Computed values

crystal	space group	case	method	remark	result
non-crystalline SrTiO3	-	reaction Ti-O + H2O → Ti-OH + H-O of one molecule with one Ti-O bond, at one 1.87 Å bond picked as typical, with the attacked Ti bonded to 4 O, and the leaving O to 2 Ti and 2 Sr at angles of 89°, 91° and 136° to the bond, with the molecule beside it, before it reacts	r2SCAN+rVV10	a learned potential made the glass; other bonds change too	Bader atomic charge Q of the attacked titanium centre 2.14 e; AIM charge on the departing oxygen atom -1.30 e; AIM charge on the oxygen atom from the reactant molecule -1.38 e; AIM charge on the hydrogen atom being transferred 0.63 e
gas-phase reaction NHI2 → NHI + I	-	-	ωB97M(2)//PBE0-D3(BJ)	not checked against measurements	enthalpy of bond dissociation at 298 K 139.0 kJ mol⁻¹
amorphous In-Ga-Zn-O (In:Ga:Zn = 10:1:1)	-	O atom (bonded to 2 In and 1 Ga; 3.17 Å from the defect) at an O vacancy (charge 0; the missing O was bonded to 3 In; nearest metals In at 1.3 Å, In at 1.9 Å, In at 2.5 Å, In at 3.6 Å and In at 3.6 Å)	LAK on r2SCAN geometries	such values missed their lab check; a learned potential made the glass; includes a lasting rearrangement of the glass	C_Q (e²qQ/h) of ¹⁷O 5.07 MHz
Mo substituting for Ru at the Σ5 (310)[001] symmetric tilt grain boundary in CsCl-type RuAl	-	3.55 solute atoms per nm²	LAK + Landauer transport	the same calculation in r2SCAN missed its lab check on pure metals' clean boundaries; may not be converged	additional specific resistance due to the solute 0.52 fΩ m²; AR 3.09 fΩ m²; mean probability of electron backscattering at the interface 80.1 %; ballistic Landauer conductance per unit area 0.2589 ×10¹⁵ S/m²
Cu(111) (clean surface)	-	surface Cu atom (bonded to 9 Cu, and to C and Al of the adsorbate; 0.3 Å above the adsorbate-free surface's top heavy atom) beside intact adsorbed AlEt3, surface coverage 1.14 nm⁻²	PBEsol ΔSCF on r2SCAN+rVV10 geometries	its lab check passed, but had no case like this	BE(Cu 2p3/2) relative to the Fermi edge with single-line experimental calibration 932.79 eV; Cu 2p3/2 core-level shift with respect to the substrate line -0.02 eV
a shorted capacitor of tetragonal (P4mm) BaTiO3 (001) between SrO-ended SrRuO3(001) electrodes	-	21 cation planes thick, ending in TiO2, cubic perovskite SrRuO3 strained to fit the film, abrupt single-domain model	r2SCAN+rVV10	not checked against measurements	lower principal misfit strain in the electrode fitted to the film (+ tensile, − compressive) 1.2 %; max. principal electrode strain for lattice matching to the film (tensile > 0) 1.2 %
W(NtBu)2(NMe2)2 adsorbed on bare cubic TaN(100), distorted	-	coverage 0.65 per nm², reacted: split into WC10H24N3 (on N and Ta) and C2H6N (on Ta), 1 W-N bond opened	vdW-DF2	the same calculation in r2SCAN+rVV10 missed its lab check; the clean slab has a lower form in this method; the thin slab distorts; the surface is metastable, as it has a lower form; other products may be lower	reactive adsorption energy from the gas (negative if exothermic) -3.46 eV
oxygen vacancy near the Si4O5N2/Si(001) interface	-	1.9 Å into the amorphous Si4O5N2 from interface 1, total charge 0, reaction: Si-Si + H2 → Si-H + H-Si	RPBE	one path at one site in one model; not checked against measurements	ΔEIS vs. neutral site + H2(g) 0.74 eV; saddle-point energy relative to the neutral site and H2 at infinite separation 2.46 eV; final-state energy, EFS, with the bare neutral site and H2 in the gas phase as the energy zero 0.40 eV
GaN	-	Pt atom occupying a Ga lattice site, total magnetic moment 3 μB for q = 0 and 2 μB for q = -1	hybrid DFT (HSE06)	such energies were too low in their lab check	Eem^vert (e⁻ capture, initial q = 0) 0.30 eV; vertical optical transition energy for electron ionization at q = -1 1.48 eV; vertical emission energy for radiative hole capture at charge state -1 1.73 eV; vertical photoionization energy for hole emission from charge state 0 2.91 eV
an isolated pair of neutral B and Lu atoms	-	lowest electronic state found	scalar-relativistic r2SCAN	-	HOMO eigenvalue at an interatomic distance of 0.45 Å -5.29 eV; HOMO eigenvalue at an interatomic distance of 0.5 Å -4.91 eV; HOMO eigenvalue at an interatomic distance of 0.6 Å -4.41 eV; HOMO eigenvalue at an interatomic distance of 0.7 Å -4.20 eV; HOMO eigenvalue at an interatomic distance of 0.8 Å -4.19 eV; HOMO eigenvalue at an interatomic distance of 0.9 Å -4.29 eV
B2 ScAg	Pm-3m	-	hybrid DFT (HSE06)	not checked against measurements	Fermi surface area (both spin channels included) 32.5 Å⁻²; average Fermi velocity 7.43 ×10⁵ m/s; N(EF) 0.560 states/(eV atom)
scission of surface-bound RhCl(PF3) into surface-bound RhCl and PF3 on Rh(111) predosed with O to 6.0 atoms/nm²	-	1.01 nm² of surface per periodic cell	rev-vdW-DF2	this method missed its lab check on clean surfaces' barriers; the barrier may be too high, as the path starts above the reactants' lowest state; the layer rearranges into a higher form than its reference, and a lower one may exist; the barrier may be too low, as DFT didn't follow the whole path	activation energy from the adsorbed reactant 0.88 eV; Ea,rev (from separately adsorbed products) 1.36 eV; transition-state energy relative to that on the clean surface, both referenced to the gas phase 1.32 eV
bare (0001)-oriented α-Al2O3 substrate	-	ordered monolayer of the phosphonic acid C11H23O3P (R-PO(OH)2 → RPO3H* + H*, R = undec-10-enyl, H* on a surface anion), Γ = 3.41 molecules nm⁻², 2/cell	r2SCAN+rVV10 on rev-vdW-DF2 geometries	this kind of calculation missed its lab check; such changes were mostly too negative; protons moved, so the layer isn't quite the equation's product; includes a rearrangement of the surface	vacuum level shift ΔE_vac on coating, excluding band bending 0.77 eV
argutite (GeO2)	-	germanium–oxygen divacancy, charge -2, atom: Ge with 6 O at 1.76 to 1.99 Å, 2.7 Å from the defect	DFT (r2SCAN)	-	ground-state q_Bader(Ge) 2.59 e; Bader charge difference Δq of Ge (defective minus pristine crystal) 0.01 e
the gas-phase dissociative ionization e⁻ + n-C3F7OCH3 → CH3OCF2CFCF3⁺ (rearranged) + F + 2 e⁻	-	parent molecule: heptafluoropropyl methyl ether	ωB97M-V//ωB97X-D3(BJ)	-	thermodynamic energy threshold E_thr at 0 K 12.54 eV
NH_ads → H_ads + N_ads on tetragonal-phase MoSi2(112), Si-terminated	-	-	rev-vdW-DF2	-	transition-state N–H bond length for the bond being broken 1.57 Å; ν_imag of the transition state (magnitude, slab frozen) 1226 cm-1; net adsorbate charge at the transition state from Bader analysis -1.87 e; ZPE correction to the forward barrier -0.18 eV
gas-phase reaction Fe(CO)4(py) → Fe(CO)4 + pyridine	-	py: pyridine	PBE0-D3(BJ)	this method missed its lab check; a ground state's spin is unsure	enthalpy of bond dissociation at 298 K 105.9 kJ mol⁻¹; reaction entropy at a temperature of 298 K and a pressure of 1 bar 189 J/(mol K)
single Li atom on freestanding pristine monolayer GaSe	-	at the relaxed adatom position	r2SCAN+rVV10	the spin state depends on the k-mesh	Hirshfeld moment on Li 0.04 μ_B; total spin magnetic moment 1 μ_B
a free-standing (001) film of 4 cation layers cut from polar orthorhombic (Pca21) HfO2	-	polar axis c, with 2 H2O taken up on each face per 26 Å² cell	PBEsol on r2SCAN+rVV10 geometries	not checked against measurements; it may have no barrier to the lower form; sensitive to the arrangement of H; only metastable	vacuum level difference between the polar faces (positive minus negative) -0.60 eV
ZnO	-	As atom occupying an O lattice site, charge 0, spin 1/2, about Cs symmetry, nucleus: Zn with 3 O at 1.95 to 1.97 Å and 1 As at 2.33 Å, 2.33 Å from the atom with the most spin, mean of 2 alike	r2SCAN on HSE06 geometries	-	⁶⁷Zn quadrupolar coupling constant CQ 13.6 MHz; Voronoi atomic spin population ρ 0.049 electrons
the aqueous conversion of [BiF2(H2O)5]⁺ (distorted pentagonal bipyramidal, singlet) to [BiF2(H2O)3]⁺ (square pyramidal, singlet)	-	balanced by liquid water	PBE0-D3(BJ)/SMD//B3LYP-D4 with no outer waters	not checked against measurements	standard Gibbs free energy change at 25 °C -3.9 kJ mol⁻¹
gas-phase reaction Hf(CH3O)3Cp + Si(OH)2(OSiH3)2 → Hf(OSi(OH)(OSiH3)2)(CH3O)3 + CpH	-	second reactant: a molecular model of a geminal silanol; surface modeled: silica	transition-state theory with Eckart tunneling on r2SCAN-D4//ωB97X-D3(BJ)	not checked against measurements	log10 of the bimolecular rate constant in cm³/(molecule·s) at 100 °C (high-pressure limit) -19.0; log10 of the bimolecular rate constant in cm³/(molecule·s) at 200 °C (high-pressure limit) -18.8; log10 of the bimolecular rate constant in cm³/(molecule·s) at 300 °C (high-pressure limit) -18.7; log10 of the bimolecular rate constant in cm³/(molecule·s) at 400 °C (high-pressure limit) -18.6
loss of one Au atom from Au(N2) to give N2 in the gas phase	-	-	ωB97M-V//ωB97X-D3(BJ)	not checked against measurements	bond strength (BDE, 0 K) 0.02 eV
bare AlN(10-10) following fluorine adsorption, 4.3 × 10¹⁴ cm⁻² F added	-	reaction F(g) → F(surface), simulation cell with a 0.93 nm² cross-section parallel to the surface	RPBE//r2SCAN+rVV10	not checked against measurements; a rebuilt layer, which a real surface needn't reach	mean ΔE_rxn from zero up to this coverage -4.86 eV
4H-SiC	P63mc	Cl on C's site next to a vacancy of Si, 4H polytype, charge +2, spin 3/2, on the hexagonal site of Si and the quasi-cubic site of C, about Cs symmetry, nucleus: C with 4 Si at 1.88 to 1.89 Å, 2.91 Å from the atom with the most spin, mean of 4 alike	PBEsol on HSE06 geometries	a state with opposed spins is lower; the ground state is unsure	isotropic ¹³C hyperfine coupling constant 5.26 MHz; b(¹³C) (where A∥ = a + 2b) 1.88 MHz; Voronoi atomic spin population ρ 0.052 electrons
vacant O site near the boundary between non-crystalline ZrO2 and non-crystalline SiO2	-	2.7 Å into the amorphous ZrO2 from interface 1, site bonded to 3 Zr, EF at the VBM of amorphous ZrO2, vs. O2 molecules	DFT (r2SCAN)	one site in one model; includes a wider rearrangement of the stack; not converged with the cell's size; not checked against measurements	formation energy, charge state +1 1.79 eV; formation energy, charge state 0 5.68 eV
gaseous FeCpEt(CO)	-	name: carbonyl(cyclopentadienyl)(ethyl)iron	ωB97M-V//ωB97X-D3(BJ)	not checked against measurements; a ground state's spin is unsure	ionisation energy (vertical) 6.88 eV; ionization energy (adiabatic) 6.67 eV
gaseous SiF3(NH3)	-	name: amminetrifluorosilicon	binary-encounter-Bethe (BEB) theory on Hartree-Fock orbitals with an ωB97M-V threshold	not checked against measurements	electron-impact ionisation rate coefficient for Maxwellian electrons at kT = 2 eV 2.1e-16 m³/s; electron-impact ionisation rate coefficient for Maxwellian electrons at kT = 3 eV 1.2e-15 m³/s; electron-impact ionisation rate coefficient for Maxwellian electrons at kT = 5 eV 7.1e-15 m³/s; electron-impact ionisation rate coefficient for Maxwellian electrons at kT = 10 eV 4.1e-14 m³/s
Si0.5Ge0.5(100)-2×1 with one H saturating the dangling bond of each dimer atom	-	etch step (*Ge)SiH3 → *GeH + SiH2(g) (SiH2 leaving; once the site has reacted with 2 H2), site: Si, initial bonds (Å): H 1.48, H 1.48, H 1.49, Ge 2.39, bonds broken: 1.48 and 2.39 Å, cell area: 1.22 nm²	r2SCAN+rVV10	may include the relief of strain in an etched pit; one random arrangement of the alloy	zero-point correction to the reaction energy (to the separated products) -0.17 eV
gas-phase insertion reaction of SiCl2 with InCl3 giving In(SiCl3)Cl2	-	-	ωB97X-D3(BJ)	-	S(products) − S(reactants) at 298 K and 1 bar -160.8 J/(mol K); ΔZPE_rxn 6.1 kJ mol⁻¹
LuNiBC	P4/nmm	after r2SCAN structural relaxation	LAK + Boltzmann transport with a constant relaxation time	the same calculation in r2SCAN missed its lab check on Hall coefficients for a constant mean free path; a component's sign depends on the scattering that is assumed	initial slope dρ_H/dB of the ordinary Hall resistivity for B ∥ a at 295 K (negative if electron-like) -7.14 ×10⁻¹⁰ m³/C; ordinary weak-field Hall coefficient at 295 K with the field along the c axis (negative for electron-like carriers) -1.02 ×10⁻¹⁰ m³/C; low-field ordinary Hall constant at 295 K, averaged over field directions (positive if hole-like) -5.10 ×10⁻¹⁰ m³/C
ZnInGaO4	R3m	Ge atom occupying a Zn lattice site, modeled as ordered, 1 x 10^20 defects per cm^3 of charge +2, ignoring phonon scattering by free carriers, mean over all directions	PBEsol (partly with r2SCAN force constants) + T-matrix and Boltzmann transport	the same calculation in r2SCAN missed its lab check on dopants that give free carriers; the defect's scattering is probably a little low; the real, disordered material conducts heat much less well; probably a little high, from the phonon mesh	lattice thermal conductivity suppression (1 − κL/κL,0) at room temperature 14 %; added lattice thermal resistivity Δ(1/κL) at room temperature 6.9 m K/kW